DFT results

PBEsol run on Ge4 S4 Se1 Sn2 Te1 (Cm) (remark: without LO-TO splitting) finished: highest zone-center phonon = 246 cm⁻¹
HSE06 run on Au2 Br1 Cs3 (Immm), at 2 gigapascals (remark: without LO-TO splitting) finished: highest zone-center phonon = 95 cm⁻¹
r²SCAN run on Au1 Rb1 Se1 Te2 (C2/c) (remark: without LO-TO splitting) finished: highest zone-center phonon = 189 cm⁻¹
r²SCAN run on Al1 In5 Sb6 (R3) (remark: without LO-TO splitting) finished: highest zone-center phonon = 289 cm⁻¹
PBEsol run on As2 Ga3 In1 P2 (R3m) (remark: without LO-TO splitting) finished: highest zone-center phonon = 356 cm⁻¹
HSE06 run on B1 Mo1 (I4₁/amd), (100) biaxial strain, ε = +1.6% (remark: without LO-TO splitting) finished: highest zone-center phonon = 696 cm⁻¹
PBEsol run on C1 N1 Ru2 Ti2 (Imm2) (remark: without LO-TO splitting) finished: highest zone-center phonon = 711 cm⁻¹
PBEsol run on Cd2 Te3 Zn1 (P3m1), +1% biaxial (0001) strain at constant perpendicular cell length (remark: without LO-TO splitting) finished: highest zone-center phonon = 176 cm⁻¹
r²SCAN run on Co1 In2 Zr6 (P6̄2m) (remark: without LO-TO splitting) finished: highest zone-center phonon = 206 cm⁻¹
PBEsol run on Fe3PtB2 (Fmm2), on the lattice of Fe3NiB2 (remark: without LO-TO splitting) finished: highest zone-center phonon = 645 cm⁻¹
PBEsol run on Pt2Cu2AsPS4 (Cm), at 4 GPa (remark: without LO-TO splitting) finished: highest zone-center phonon = 449 cm⁻¹
SevenNet-0 (machine-learned potential) run on C15 TiCo2 (Fd-3m) (remark: without LO-TO splitting) finished: highest zone-center phonon = 394 cm⁻¹
r²SCAN run on In1 Ni2 Pd1 Sb1 (P3m1) (remark: without LO-TO splitting) finished: highest zone-center phonon = 270 cm⁻¹
PBEsol+D3 run on Ga1 S1 Sb1 Se2 (R3m) (remark: without LO-TO splitting) finished: highest zone-center phonon = 396 cm⁻¹
r²SCAN run on Ag1 Ga1 Ge2 Sr1 (I4̄m2) (remark: without LO-TO splitting) finished: highest zone-center phonon = 232 cm⁻¹
PET-MAD-S 1.6 (machine-learned potential) run on I1 In1 O6 Sr1 (P312), keeping the RaInO₆I lattice (remark: without LO-TO splitting) finished: highest zone-center phonon = 643 cm⁻¹
BLYP+U run on F5 Hf1 K1 (Immm) (remark: without LO-TO splitting) finished: highest zone-center phonon = 577 cm⁻¹
MACE-MPA-0 (machine-learned potential) run on Cr1 Cu5 (P4/mmm) (remark: not the ground state; without LO-TO splitting) finished: highest zone-center phonon = 224 cm⁻¹
PET-MAD-S 1.6 (machine-learned potential) run on Be1 Cd2 Te4 Zn1 (I4̄) (remark: without LO-TO splitting) finished: highest zone-center phonon = 409 cm⁻¹
GFN1-xTB (tight binding) run on hcp Ru, +1% axial strain in the [11̄00] direction (remark: without LO-TO splitting) finished: highest zone-center phonon = 196 cm⁻¹
r²SCAN run on MgCd7O8 (P3m1) (remark: without LO-TO splitting) finished: highest zone-center phonon = 513 cm⁻¹
r²SCAN run on Cd1 Mg1 S1 Se1 (Pmm2) (remark: without LO-TO splitting) finished: highest zone-center phonon = 276 cm⁻¹
LDA run on Ca1 Cl2 Sr1 (R3̄m) (remark: without LO-TO splitting) finished: highest zone-center phonon = 259 cm⁻¹
rVV10 run on Ge1 S3 Sn1 Te1 (P3m1) (remark: without LO-TO splitting) finished: highest zone-center phonon = 314 cm⁻¹
SG4 run on Hg4 S1 Se3 (Amm2) (remark: without LO-TO splitting) finished: highest zone-center phonon = 238 cm⁻¹
PET-MAD-S 1.6+D3(BJ) (machine-learned potential) run on Fr1 Lu1 S2 (P6₃/mmc) (remark: without LO-TO splitting) finished: highest zone-center phonon = 290 cm⁻¹
PET-MAD-S 1.6 (machine-learned potential) run on Ag5 Sn1 (C2), (100) biaxial strain, ε = -1% (remark: without LO-TO splitting) finished: highest zone-center phonon = 160 cm⁻¹
HSE06 run on hexagonal PdTe, -1.2% axial strain in the [11̄00] direction (remark: without LO-TO splitting) finished: highest zone-center phonon = 180 cm⁻¹
MACE-MPA-0 (machine-learned potential) run on Cu3 P2 (P4̄m2) (remark: without LO-TO splitting) finished: highest zone-center phonon = 272 cm⁻¹
SevenNet-l3i5 (machine-learned potential) run on Ba1 F6 Pt1 (R3̄m) (remark: without LO-TO splitting) finished: highest zone-center phonon = 564 cm⁻¹
PBEsol run on C5 Si2 Ti1 V2 (P3m1), keeping the TiNb₂Si₂C₅ lattice (remark: without LO-TO splitting) finished: highest zone-center phonon = 699 cm⁻¹
PET-OMAD-S (machine-learned potential) run on Rb2 Sc1 Se4 Y1 (P2/m) (remark: without LO-TO splitting) finished: highest zone-center phonon = 242 cm⁻¹